DFT results

Crystal & Space group & System & Theory & Remark & Highest zone-center phonon [cm-1] \\
\hline
D022 VNi$_{3}$ & - & -0.8% uniaxial deformation along [001] & CHGNet 0.3.0 (machine-learned potential) & without LO-TO splitting & 185 \\
trigonal InGe$_{2}$SbSe$_{5}$ & No. 156 & - & rVV10 & without LO-TO splitting & 212 \\
monoclinic CuAlTe$_{2}$ & No. 6 & 2 GPa & rVV10 & without LO-TO splitting & 331 \\
Y5In & P4/mmm & - & SevenNet-0 (machine-learned potential) & without LO-TO splitting & 116 \\
monoclinic Sn$_{3}$SiGe$_{4}$ & No. 8 & +1.5% uniaxial deformation along [001] & PBEsol & without LO-TO splitting & 330 \\
Cu2CdSnSe3Te & Cm & - & BEEF-vdW & without LO-TO splitting & 202 \\
monoclinic Ga$_{3}$AlAsSb$_{3}$ & No. 8 & - & MACE-MPA-0 (machine-learned potential) & without LO-TO splitting & 302 \\
ZrTe2S6 & C2/m & -1% biaxial strain in the (001) plane & r2SCAN+D3(BJ) & without LO-TO splitting & 316 \\